Q: What does PBEsol+DMFT give for TiWCo8Al2 in P3m1?
A: The largest screened d-shell local moment in the paramagnetic phase is 0.476 μB and the largest instantaneous d-shell magnetic moment is 1.611 μB.

Task: estimate the MACE-MPA-0 (machine-learned potential) result for a (112̄0) slab of GdOPZn in R3̄m (5.8 Å film).
Answer: E_surf 1.05 J m-2

Task: estimate the HSE06 result for a (0 1 0) slab of Ge₆NiY₂ in Amm2 (4.0 Å film).
Answer: work function φ 4.54 eV

Q: What does r2SCAN give for CdHg2S3 in Imm2?
A: The theoretical VBM–CBM gap is 0.34 eV.

Q: What does HSE06 give for Ba3Ca in P4/mmm (remark: doubtful)?
A: The Fermi-surface average of vF is 2.235 10⁵ m/s.

Q: What does HSE06 give for a (0 1 0) slab of Bi₂GeSe₅Sn in Cm (5.8 Å film)?
A: The ionisation energy is 5.12 eV.

Q: What does HSEsol give for neutral Va_Ti in AuPdTi₆ in Pm3̄ (32-atom cell)?
A: The DOS within ~0.4 eV of EF is 0.795 states/eV per atom.

Task: estimate the PET-MAD-S 1.6 (machine-learned potential) result for Ru8Si9Ge3 in C2.
Answer: mean atomic volume 14.2 Å^3/atom

Task: estimate the optB86b-vdW result for a neutral Si vacancy in V2CSi in P63/mmc (32-atom cell, from the pure elements) (remark: doubtful: it includes the strain energy of another functional's geometry).
Answer: ΔEf 1.80 eV

Task: estimate the LDA result for a (1 0 0) slab of Ge₃N₄O₃Y₂ in P4̄2₁m (11.7 Å film).
Answer: theoretical VBM–CBM gap 2.07 eV

Task: estimate the PBEsol result for a (1 1 0) slab of Ba₂O₆SbTb in Fm3̄m (6.0 Å film).
Answer: total magnetic moment per atom 0.60 Bohr magnetons per atom

Q: What does WC give for PoRa in Fm3̄m?
A: The electron effective mass is 0.11 m_0.

Q: What does r2SCAN give for a (0 1 0) slab of AuLaS₂ in C2/m (4.6 Å film)?
A: The ionisation energy is 5.78 eV.

Q: What does r2SCAN give for neutral Va_Al (site 3 of 3) in Al₅Fe₃ in P4/mmm (32-atom cell) (remark: doubtful)?
A: The DOS within ~0.4 eV of EF is 0.434 states/eV per atom, the spin polarization near the Fermi level is -28.41 %, the total spin moment ms of the cell is 9.915 μB and the highest spin magnetic moment among all atomic sites is 1.962 μB.

Q: What does r2SCAN+rVV10 give for neutral Crᵢ in Cr₂FeKO₈ in C2/m (36-atom cell, from the pure elements) (remark: not the ground state; doubtful: it includes the strain energy of another functional's geometry)?
A: The ΔEf is -1.69 eV.

Task: estimate the r2SCAN result for ordered GaAs₀.₅Sb₀.₅ in P2₁.
Answer: DOS within ~0.2 eV of EF 0.363 states/eV per atom

Task: estimate the PBEsol result for B₄Ga₃P₇ in I4̄m2.
Answer: enthalpy of formation -0.22 eV atom⁻¹

Task: estimate the r2SCAN result for AuTiZn₂ in F4̄3m.
Answer: DOS within ~0.2 eV of EF 0.460 states/eV per atom and Fermi-surface average of vF 4.313 10⁵ m/s

Q: What does PBEsol give for AuBiMg₂Pd₄ in R3̄m?
A: The theoretical VBM–CBM gap is 0.00 eV.

Q: What does HSE06 give for Ti2TaGe2 in P4/mbm?
A: The DOS within ~0.4 eV of EF is 0.350 states/eV per atom, the Hill-averaged shear modulus GH is 100.7 GPa, the VRH-averaged elastic modulus E is 252.1 GPa, the C11 is 330.0 GPa, the C12 is 116.8 GPa and the C13 is 111.8 GPa.

Task: estimate the r2SCAN result for a (1 1 0) slab of Cl₂LiO₄Sb₃ in Amm2 (5.6 Å film) (remark: doubtful: the cell's symmetry or starting geometry may have kept it from a lower structure).
Answer: E_surf 0.42 J m-2

Task: estimate the vdW-DF-cx result for the (100) surface of Sr2IrO3 in Immm (5.5 Å film).
Answer: work function φ 2.26 eV

Task: estimate the HSE06 result for Sn substituting for Ga in Mg2Cu3Ga in P63/mmc (16.7% Sn).
Answer: DOS within ~0.4 eV of EF 0.218 states/eV per atom

Q: What does r2SCAN give for a (112̄0) slab of ordered In₀.₅Ga₀.₅As₀.₂₅Sb₀.₇₅ in P3m1 (8.8 Å film)?
A: The theoretical minimum vertical band gap is 1.234 eV.